Computed values

amorphous Si61Ba39 oxynitride with 26% N was studied in r²SCAN with HSE06's shift (remark: a learned potential made the glass), where its calculated optical band gap (Tauc) equals 4.88 eV and its RI at 633 nm equals 1.752.

As48Ga8In7Se37 glass was studied in r²SCAN+rVV10 (remark: a learned potential made the glass), where its mass per unit volume equals 4.864 g/cm^3, its E-modulus equals 28.4 GPa, its average coordination number equals 3.00, its mean bond distance equals 2.510 angstrom and its formation energy per atom (E_form) equals -0.167 eV per atom.

Ge47Se53 glass was studied in r²SCAN+rVV10 (remark: a learned potential made the glass), where its mass per unit volume equals 4.691 g/cm^3, its E-modulus equals 27.5 GPa, its average coordination number equals 2.93, its mean bond distance equals 2.475 angstrom and its formation energy per atom (E_form) equals -0.138 eV per atom.

Within r²SCAN+rVV10, Sb23Ge14Se63 glass (remark: a learned potential made the glass) is found to have a mass per unit volume of 4.744 g/cm^3, an E-modulus of 16.9 GPa, an average coordination number of 2.55, a mean bond distance of 2.519 angstrom and a formation energy per atom (E_form) of -0.203 eV per atom.

72.4ZnO-14.9Ga2O3-12.6SnO2 glass (mol%) was studied in r²SCAN with HSE06's shift (remark: a learned potential made the glass), where its RI at 633 nm equals 2.018.

Within a learned potential, amorphous Sb19Te81 is found to have a density (d) of 6.078 g/cm^3, a total atom concentration of 28.94 atoms/nm³ and an average coordination number of 3.072.

amorphous Al73Ta22Sc5 oxide was studied in r²SCAN+rVV10 (remark: a learned potential made the glass), where its mass per unit volume equals 4.706 g/cm^3, its E-modulus equals 137 GPa, its average coordination number of the cations equals 4.94, its mean bond distance equals 1.873 angstrom and its formation energy per atom (E_form) equals -3.19 eV per atom.

Within r²SCAN+rVV10, amorphous Sn31Si30In21Zn18 oxide (remark: a learned potential made the glass) is found to have a mass per unit volume of 5.161 g/cm^3, an E-modulus of 105 GPa, an average coordination number of the cations of 4.99, a mean bond distance of 1.972 angstrom and a formation energy per atom (E_form) of -2.12 eV per atom.

amorphous Si86Al14 oxide was studied in r²SCAN with HSE06's shift (remark: a learned potential made the glass), where its calculated optical band gap (Tauc) equals 7.25 eV and its RI at 633 nm equals 1.481.

amorphous Ge47As14Te31Se8 was studied in r²SCAN with HSE06's shift (remark: a learned potential made the glass), where its RI at 1550 nm equals 4.329.

Si53N39O8 glass (mass density 2.537 g cm⁻³) was studied in r²SCAN with HSE06's shift (remark: a learned potential made the glass; this method failed a lab check: refractive index), where its RI at 633 nm equals 2.629.

Within r²SCAN, 33.3Al2O3-66.7SiO2 glass (mol%) (remark: a learned potential made the glass) is found to have a DC dielectric constant of 5.72.

Zr0.56Hf0.44O1.381N0.413 glass was studied in r²SCAN+rVV10 (remark: a learned potential made the glass), where its mass per unit volume equals 7.202 g/cm^3, its E-modulus equals 130 GPa, its average coordination number of the cations equals 6.11, its mean bond distance equals 2.128 angstrom and its formation energy per atom (E_form) equals -3.18 eV per atom.

24.2In2O3-48.4SnO2-27.3GeO2 glass (mol%) was studied in r²SCAN with HSE06's shift (remark: a learned potential made the glass), where its calculated optical band gap (Tauc) equals 2.49 eV and its RI at 633 nm equals 2.011.

Within r²SCAN+D3, Ge30Ga8Se44S18 glass (remark: a learned potential made the glass) is found to have a formation energy per atom (ΔEf) of -0.290 eV per atom.

90Ta2O5-10Al2O3 glass (mol%) was studied in r²SCAN+rVV10 (remark: a learned potential made the glass), where its mass per unit volume equals 7.099 g/cm^3, its E-modulus equals 94.0 GPa, its average coordination number of the cations equals 5.52, its mean bond distance equals 1.944 angstrom and its formation energy per atom (E_form) equals -3.03 eV per atom.

Within r²SCAN+rVV10, 67.9ZnO-19Al2O3-13.1SnO2 glass (mol%) (remark: a learned potential made the glass) is found to have a mass per unit volume of 4.855 g/cm^3, an E-modulus of 102 GPa, an average coordination number of the cations of 4.40, a mean bond distance of 1.934 angstrom and a formation energy per atom (E_form) of -2.16 eV per atom.

29.5Al2O3-41.1HfO2-21.9SiO2-7.5Sc2O3 glass (mol%) was studied in r²SCAN+rVV10 (remark: a learned potential made the glass), where its mass per unit volume equals 5.269 g/cm^3, its E-modulus equals 130 GPa, its average coordination number of the cations equals 5.21, its mean bond distance equals 1.939 angstrom and its formation energy per atom (E_form) equals -3.38 eV per atom.

62HfO2-38SiO2 glass (mol%) was studied in r²SCAN (remark: a learned potential made the glass), where its DC dielectric constant equals 12.5.

Sb33Se36Te31 glass was studied in r²SCAN+rVV10 (remark: a learned potential made the glass), where its mass per unit volume equals 5.485 g/cm^3, its E-modulus equals 20.2 GPa, its mean bond distance equals 2.740 angstrom and its formation energy per atom (E_form) equals -0.0881 eV per atom.

Within r²SCAN with HSE06's shift, Ge12S59Se29 glass (remark: a learned potential made the glass) is found to have a RI at 1550 nm of 2.185.

Within r²SCAN with HSE06's shift, Si83C17 glass (mass density 2.324 g cm⁻³) (remark: a learned potential made the glass; this method failed a lab check: refractive index) is found to have a RI at 633 nm of 3.949.

Within r²SCAN+rVV10, Ge21Se44Te35 glass (remark: a learned potential made the glass) is found to have a mass per unit volume of 4.743 g/cm^3, an E-modulus of 15.0 GPa, an average coordination number of 2.46, a mean bond distance of 2.510 angstrom and a formation energy per atom (E_form) of -0.0719 eV per atom.

Within r²SCAN with HSE06's shift, Si19Sb12Se54S15 glass (remark: a learned potential made the glass; this method failed a lab check: Tauc gap, between like materials) is found to have a calculated optical band gap (Tauc) of 1.93 eV.

Within r²SCAN+D3, As44Se43.7Te12.3 glass (remark: a learned potential made the glass) is found to have a formation energy per atom (ΔEf) of 0.0129 eV per atom.

amorphous Si58Al42 oxynitride with 55% N was studied in r²SCAN with HSE06's shift (remark: a learned potential made the glass), where its calculated optical band gap (Tauc) equals 5.03 eV and its RI at 633 nm equals 1.847.

Within r²SCAN+rVV10, amorphous Al79Nb21 oxide (remark: a learned potential made the glass) is found to have a mass per unit volume of 3.751 g/cm^3, an E-modulus of 143 GPa, an average coordination number of the cations of 4.96, a mean bond distance of 1.862 angstrom and a formation energy per atom (E_form) of -3.13 eV per atom.

Within r²SCAN with HSE06's shift, 40ZnO-34.4SnO2-11.1In2O3-14.4WO3 glass (mol%) (remark: a learned potential made the glass) is found to have a calculated optical band gap (Tauc) of 3.02 eV and a RI at 633 nm of 2.062.

Within r²SCAN+rVV10, amorphous Zr64Y36 oxynitride with 8% N (remark: a learned potential made the glass) is found to have a mass per unit volume of 5.344 g/cm^3, an E-modulus of 126 GPa, an average coordination number of the cations of 6.35, a mean bond distance of 2.202 angstrom and a formation energy per atom (E_form) of -3.55 eV per atom.

As20Se57Te23 glass was studied in r²SCAN with HSE06's shift (remark: a learned potential made the glass), where its RI at 1550 nm equals 3.421.

Within r²SCAN with HSE06's shift, 31In2O3-27.8Ga2O3-41.3ZnO glass (mol%) (remark: a learned potential made the glass) is found to have a RI at 633 nm of 2.067.

As23Ge11Se66 glass was studied in r²SCAN with HSE06's shift (remark: a learned potential made the glass; this method failed a lab check: Tauc gap, between like materials), where its calculated optical band gap (Tauc) equals 1.59 eV.